We ran DFT-PBEsol on ZrHfAlC (space group P-3m1) (on the lattice of ZrNbAlC) and found that its phonon contribution to the basal-plane electrical resistivity at room temperature is 11.95 uOhm cm, its 300 K lattice-scattering resistivity along c is 45.86 uOhm cm and its electronic mean free path ℓ at room temperature is 11.10 nm.